DFT results

Q: What does PBEsol + Landauer transport give for the asymmetric 38.8° grain boundary (-8 -11 10)/(16 -5 -2) (Σ95) in bcc Mo (remark: the same calculation in r2SCAN missed its lab check)?
A: The ASR (area-specific resistance) is 0.877 fΩ m², the R̄ (incident from (-8 -11 10) grain) is 52.1 %, the R̄ (incident from (16 -5 -2) grain) is 52.8 % and the G/A (Landauer) is 0.5983 ×10¹⁵ S/m².

Q: What does LAK + Landauer transport give for the Σ55 (756)[11-2] symmetric tilt grain boundary in fcc Ir (remark: the same calculation in r2SCAN missed its lab check)?
A: The ASR (area-specific resistance) is 0.486 fΩ m², the mean electron reflectivity is 47.8 % and the G/A (Landauer) is 0.9827 ×10¹⁵ S/m².